Calculated properties

crystal; space group; system; functional; remark; result
cubic indium phosphide; F-43m; In-site Li (Li(In)), net spin 1 μB at charge -1 and 0 μB at charge -2; DFT-HSE06; such values missed their lab check; "1D effective phonon energy ħΩ, charge -1, -1/-2 CCD 10 meV; lattice relaxation energy in charge state -2, starting from the relaxed structure of charge state -1 0.33 eV; Huang–Rhys factor on the q = -2 potential energy surface, starting from the q = -1 structure 18; 1D effective phonon energy ħΩ, charge -2, -1/-2 CCD 18 meV; spectral width of the emission at T = 0 K (e⁻ capture, initial q = -1) 0.21 eV"
amorphous In-Zn oxide (In:Zn = 2:1); -; Zn atom (bonded to 4 O at 1.91 to 2.13 Å), defect-free, quenched sample 2; LAK on r2SCAN geometries; "such values missed their lab check; a learned potential made the glass"; ⁶⁷Zn quadrupole coupling constant (C_Q) 25.4 MHz
cubic cobalt disilicide; Fm-3m; self-supporting film (orientation (111), thickness 3.07 nm), 30 atomic layers, both faces Si-terminated and cut 0.77 Å above the next Co layer, with 8.2 F atoms/nm² adsorbed in an ordered layer on the top face; PBEsol on rescaled r2SCAN geometries; this method missed its lab check on elements' work functions; work function Φ averaged over both faces 5.84 eV
cleavage of CHCHCCCHCH* into CHCHCCCH* and CH* on IrSi(011) terminated by Si (axis convention b < a < c); -; -; optB88-vdW//rev-vdW-DF2; the same calculation in rev-vdW-DF2 missed its lab check; activation barrier relative to the adsorbed reactant 2.03 eV
amorphous oxide of Ga and Zn in the atomic ratio 1:1; -; "Zn atom (bonded to 3 O and 1 H; to 4 O without the defect; 1.83 Å from the defect) at an O vacancy holding two H (charge 0; as two H on metals; the missing O was bonded to 2 Ga and 2 Zn; nearest metals Ga at 1.9 Å, Zn at 2.3 Å, Zn at 2.7 Å, Zn at 3.0 Å and Ga at 3.0 Å)"; LAK on r2SCAN geometries; "such values missed their lab check; a learned potential made the glass"; ⁶⁷Zn quadrupole coupling constant (C_Q) 25.2 MHz
gas-phase dissociation CF3CH=CHF → CF3 + CHF=CH; -; parent molecule: (E)-1,3,3,3-tetrafluoropropene; ωB97M-V//ωB97X-D3(BJ); not checked against measurements; 0 K bond dissociation energy 4.84 eV
the gas-phase dissociation c-C5F8 → C5F7 (SMILES F[C]1C(F)=C(F)C(F)(F)C1(F)F) + F; -; parent molecule: octafluorocyclopentene; r2SCAN-D4//ωB97X-D3(BJ); not checked against measurements; 0 K bond dissociation energy 4.34 eV
dehydrated amorphous SiO2 with 1.4 free OH groups per nm² and strained, exposed Si atoms; -; reaction Mo(CO)6 → MoC6O6* (in which the surface's Si-O bond parts), 1.45 nm² cell; optB88-vdW//r2SCAN+rVV10; "not checked against measurements; one patch of a glass that a learned potential made; the slab has a lower form"; reaction energy to the adsorbed products, relative to the separated reactants -0.25 eV
wurtzite-structure AlN containing 25 at.% zinc and 8.33 at.% tungsten relative to total cations; -; stress-free, one quasi-random Al32Zn12W4N48 cell; DFT (LDA); the same calculation in HSE06 missed its lab check; calculated E_gap (counting any defect levels) 0.14 eV
an O vacancy in amorphous In-Ga-Zn oxide (In:Ga:Zn = 3:2:1); -; 174-atom sample no. 8, Fermi level at the conduction band minimum, against ½O2; HSE06 (relaxed in HSE06); "a learned potential made the glass; not checked against measurements"; "min. E_f over sites (charge state +2) 2.22 eV; min. E_f over sites (charge state 0) 2.07 eV"
wurtzite-structure Al0.75Sc0.25N containing 2.08 at.% zinc and 2.08 at.% silicon relative to total cations; -; stress-free, one quasi-random Al34Sc12SiZnN48 cell; r2SCAN+rVV10; the same calculation in HSE06 missed its lab check; calculated E_gap (counting any defect levels) 3.68 eV
molecule of N2 occupying an interstice of an amorphous InGaZnO4 network quenched at 270 kelvin per picosecond; -; at a site beside a void where it rests at charge 0 as an N2 molecule, with N bonded to no metal, and N bonded to no metal, Fermi level at the conduction band minimum, against N2 gas; DFT-r2SCAN; "a learned potential made the glass; not checked against measurements; without dispersion; one site in one model"; ΔE_f (charge 0) 0.71 eV